Computed values

Calculations on L12 Rh3Ta (+1.2% [001] uniaxial strain) with DFT (PBEsol) (remark: without LO-TO splitting) yield a highest zone-center phonon frequency of 227 cm-1.
With DFT (PBEsol), we obtain for rhombohedral AlIn6N6Sb (R3m, #160) a formation energy of -0.09 eV/atom.
With MS0, we obtain for monoclinic SnNa2O3 (C2/c, #15) (remark: doubtful: it includes the strain energy of another functional's geometry) a formation energy of -1.81 eV/atom. Measurements on SnNa2O3 (phase not stated) find a formation enthalpy of -276 kcal/mol (298 K).
With PET-MAD-S 1.6 (machine-learned potential), we obtain for AgIn2BiI6 (R3) a bulk modulus of 17 GPa.